| Crystal | System | Theory | Remark | Result |
|---|---|---|---|---|
| polar orthorhombic (Pca21) HfO2 with Sc on 3.12% of the cation sites and H on 1.56% of the anion sites | stress-free, one quasi-random Hf31ScO63H cell, uniform polarization reversal through the tetragonal structure | r²SCAN+rVV10 | not checked against measurements | ΔE<sub>sw</sub> (switching barrier) 82.1 meV per formula unit; end-point energy difference of the switching path (final minus initial) at fixed dopant arrangement 2.8 meV per formula unit; half the switched polarization along c 52.6 μC cm⁻² |
| wurtzite AlN doped with O (6.25% of anion sites), charge-compensated by cation vacancies (2.08% of cation sites) | (0001) film at -2% biaxial strain, Al47N45O3 cell, uniform polarization reversal through the layered hexagonal structure | HSE06 on r²SCAN+rVV10 geometries | not checked against measurements | ΔE<sub>sw</sub> (switching barrier) 562.1 meV per formula unit |
| wurtzite Al<sub>0.67</sub>Sc<sub>0.33</sub>N containing 16.7 at.% yttrium relative to total cations | (0001) film at 0% biaxial strain, one quasi-random Al24Sc16Y8N48 cell, lowest unconstrained path found for polarization reversal in 48 formula units | r2SCAN meta-GGA | not checked against measurements | ΔE<sub>sw</sub> (switching barrier) 44.9 meV per formula unit |
| polar o-HfO<sub>2</sub> co-doped on the cation sublattice with La (9.38%) and V (9.38%) | stress-free, one quasi-random Hf26La3V3O64 cell, uniform polarization reversal with the polar and spacer layers swapping roles | HSE06 on r²SCAN+rVV10 geometries | not checked against measurements; the polar phase is strongly distorted; may be too low, as this method's own top may lie elsewhere | ΔE<sub>sw</sub> (switching barrier) 22.1 meV per formula unit |
| ZrO<sub>2</sub>:Be (Pca2₁, 3.12% cation-site substitution, 1.56% of O sites vacant for charge balance) | (001) film at -2% biaxial strain, one quasi-random Zr31BeO63 cell, uniform polarization reversal through the tetragonal structure | r2SCAN meta-GGA | not checked against measurements | ΔE<sub>sw</sub> (switching barrier) 21.6 meV per formula unit; end-point energy difference of the switching path (final minus initial) at fixed dopant arrangement 4.9 meV per formula unit; half the switched polarization along c 52.9 μC cm⁻² |
| polar orthorhombic Hf<sub>0.5</sub>Zr<sub>0.5</sub>O<sub>2</sub> (space group Pca2_1) with 3.12% of the cations replaced by Y and 1.56% of the anions replaced by H | stress-free, one quasi-random Zr16Hf15YO63H cell, uniform polarization reversal through the tetragonal structure | r2SCAN meta-GGA | not checked against measurements | ΔE<sub>sw</sub> (switching barrier) 57.0 meV per formula unit; end-point energy difference of the switching path (final minus initial) at fixed dopant arrangement 7.7 meV per formula unit; half the switched polarization along c 49.9 μC cm⁻² |
| wz-AlN:Zn,Si with 16.7% Zn and 16.7% Si as percentages of all cation sites | (0001) film at -1% biaxial strain, one quasi-random Al32Zn8Si8N48 cell, lowest unconstrained path found for polarization reversal in 48 formula units | r2SCAN meta-GGA | not checked against measurements | ΔE<sub>sw</sub> (switching barrier) 90.7 meV per formula unit |
| anion-doped polar o-Hf<sub>0.5</sub>Zr<sub>0.5</sub>O<sub>2</sub> with 3.12% of the anion sites occupied by C and 3.12% of the O sites vacant as charge compensation | stress-free, one quasi-random Hf16Zr16C2O60 cell, uniform polarization reversal with the polar and spacer layers swapping roles | DFT-LDA | not checked against measurements | ΔE<sub>sw</sub> (switching barrier) 53.2 meV per formula unit; end-point energy difference of the switching path (final minus initial) at fixed dopant arrangement 43.5 meV per formula unit; half the switched polarization along c 49.3 μC cm⁻² |
| anion-doped polar o-ZrO<sub>2</sub> with 3.12% of the anion sites occupied by N and 1.56% of the O sites vacant as charge compensation | (111) film at 0% biaxial strain, Zr32O61N2 cell, uniform polarization reversal through the tetragonal structure | r2SCAN meta-GGA | not checked against measurements | ΔE<sub>sw</sub> (switching barrier) 32.9 meV per formula unit; end-point energy difference of the switching path (final minus initial) at fixed dopant arrangement 11.4 meV per formula unit; half the switched polarization along c 47.3 μC cm⁻² |
| polar orthorhombic (Pca21) HfO2 with Ti on 6.25% of the cation sites | (111) film at -2% biaxial strain, one quasi-random Hf30Ti2O64 cell, uniform polarization reversal through the tetragonal structure | r²SCAN+rVV10 | not checked against measurements | ΔE<sub>sw</sub> (switching barrier) 65.5 meV per formula unit; end-point energy difference of the switching path (final minus initial) at fixed dopant arrangement -1.6 meV per formula unit; half the switched polarization along c 58.7 μC cm⁻²; spontaneous polarization along the film normal 35.0 μC cm⁻² |
| polar orthorhombic ZrO<sub>2</sub> (space group Pca2_1) with 3.12% of the cations replaced by Y and 1.56% of the anions replaced by Cl | stress-free, one quasi-random Zr31YO63Cl cell, uniform polarization reversal through the tetragonal structure | HSE06 on r²SCAN+rVV10 geometries | not checked against measurements | ΔE<sub>sw</sub> (switching barrier) 47.2 meV per formula unit |
| cerium-doped ZrO<sub>2</sub> in the polar Pca2_1 phase, Ce on 12.5% of cation sites | (001) film at 0% biaxial strain, one quasi-random Zr28Ce4O64 cell, lowest unconstrained path found for polarization reversal in 32 formula units | r²SCAN+rVV10 | not checked against measurements | ΔE<sub>sw</sub> (switching barrier) 22.7 meV per formula unit |
| HfO<sub>2</sub>:La (Pca2₁, 6.25% cation-site substitution, 1.56% of O sites vacant for charge balance) | (111) film at 0% biaxial strain, one quasi-random Hf30La2O63 cell, uniform polarization reversal with oxygen crossing the cation planes, through Pbcm | DFT (PBEsol) | not checked against measurements | ΔE<sub>sw</sub> (switching barrier) 153.0 meV per formula unit; end-point energy difference of the switching path (final minus initial) at fixed dopant arrangement 5.2 meV per formula unit; half the switched polarization along c 66.5 μC cm⁻² |
| wurtzite AlN doped with Hf (6.25% of cation sites), charge-compensated by cation vacancies (2.08% of cation sites) | (0001) film at +2% biaxial strain, one quasi-random Al44Hf3N48 cell, lowest unconstrained path found for polarization reversal in 48 formula units | HSE06 on r²SCAN+rVV10 geometries | not checked against measurements | ΔE<sub>sw</sub> (switching barrier) 67.6 meV per formula unit |
| wurtzite AlN with Mg on 8.33% of the cation sites and Ti on 8.33% of the cation sites | (0001) film at +1% biaxial strain, one quasi-random Al40Mg4Ti4N48 cell, lowest unconstrained path found for polarization reversal in 48 formula units | DFT (PBEsol) | not checked against measurements | ΔE<sub>sw</sub> (switching barrier) 73.6 meV per formula unit |
| polar o-Hf<sub>0.5</sub>Zr<sub>0.5</sub>O<sub>2</sub> co-doped on the cation sublattice with Mg (6.25%) and Nb (12.5%) | stress-free, one quasi-random Hf13Zr13Nb4Mg2O64 cell, lowest unconstrained path found for polarization reversal in 32 formula units | r2SCAN meta-GGA | not checked against measurements | ΔE<sub>sw</sub> (switching barrier) 33.6 meV per formula unit |